Formula & Space group & Functional & Result & experiment \\
\hline
B2 ScRu & Pm-3m & PBE & ρ 7.33 g/cm³; formation energy ΔEcp relative to the most competing phases -101 meV/atom; E_coh 5.95 eV per atom; electronic density of states at the Fermi level N(EF) 0.98 per eV per atom & density = 7.4 g/cm³ (B2) \\
LaRh3 & R-3m & r2SCAN & ρ 10.28 g/cm³; formation energy ΔEcp relative to the most competing phases -1 meV/atom; E_coh 5.61 eV per atom; electronic density of states at the Fermi level N(EF) 0.99 per eV per atom & - \\
YOBr & P4/nmm & r²SCAN+D4 & ρ 4.99 g/cm³; formation energy ΔEcp relative to the most competing phases -98 meV/atom & - \\
tetragonal BaNi2Si2 & I4/mmm & r2SCAN & ρ 5.31 g/cm³; formation energy ΔEcp relative to the most competing phases 77 meV/atom; E_coh 4.65 eV per atom; electronic density of states at the Fermi level N(EF) 0.47 per eV per atom & - \\
orthorhombic TbNi2B6 & Cmmm & r2SCAN & ρ 6.95 g/cm³; formation energy ΔEcp relative to the most competing phases 61 meV/atom; electronic density of states at the Fermi level N(EF) 0.21 per eV per atom & - \\
monoclinic Cd4Ge3Se10 & C2 & r²SCAN+rVV10 & ρ 5.16 g/cm³; formation energy ΔEcp relative to the most competing phases 17 meV/atom; E_coh 3.11 eV per atom & - \\
tetragonal Rb2BaH4 & I-42d & r²SCAN+rVV10 & ρ 3.54 g/cm³; formation energy ΔEcp relative to the most competing phases 24 meV/atom; E_coh 2.31 eV per atom & - \\
orthorhombic Cs2Zn3S4 & Ibam & r2SCAN & ρ 4.23 g/cm³; formation energy ΔEcp relative to the most competing phases -35 meV/atom; E_coh 3.13 eV per atom & density = 4.22 g/cm³ (Cs2Mn3S4 type, directly measured density) \\
tetragonal LiScO2 (lithium scandium oxide) & I4_1/amd & rev-vdW-DF2 & ρ 3.43 g/cm³; formation energy ΔEcp relative to the most competing phases -68 meV/atom & - \\
trigonal EuPb2Sb2 & P-3m1 & r²SCAN+rVV10 & ρ 7.74 g/cm³; E_coh 3.36 eV per atom; electronic density of states at the Fermi level N(EF) 0.118 per eV per atom & - \\
n = 2 Ruddlesden–Popper Sr3Ti2O7 & - & r2SCAN & ρ 5.04 g/cm³; formation energy ΔEcp relative to the most competing phases -2 meV/atom; E_coh 6.28 eV per atom & - \\
tetragonal Ba2CaScSi2 & P-4m2 & PBE & ρ 3.67 g/cm³; E_coh 3.55 eV per atom; electronic density of states at the Fermi level N(EF) 0.88 per eV per atom & - \\
rhombohedral KYTe2 & R-3m & r²SCAN+rVV10 & ρ 4.54 g/cm³; formation energy ΔEcp relative to the most competing phases -161 meV/atom; E_coh 4.22 eV per atom & - \\
tetragonal ThCu2GeSi & I4mm & r2SCAN & ρ 8.97 g/cm³; formation energy ΔEcp relative to the most competing phases 0 meV/atom; E_coh 5.01 eV per atom; electronic density of states at the Fermi level N(EF) 0.28 per eV per atom & - \\
tetragonal CaNi4Ge2 & P4_2/mnm & r2SCAN & ρ 7.14 g/cm³; formation energy ΔEcp relative to the most competing phases 15 meV/atom; E_coh 4.46 eV per atom; electronic density of states at the Fermi level N(EF) 0.61 per eV per atom & - \\
CoB & P63/mmc & r2SCAN & ρ 7.24 g/cm³; formation energy ΔEcp relative to the most competing phases 115 meV/atom; E_coh 5.63 eV per atom; electronic density of states at the Fermi level N(EF) 0.19 per eV per atom & CoB (orthorhombic, Pnma): density = 7.25 g/cm³ \\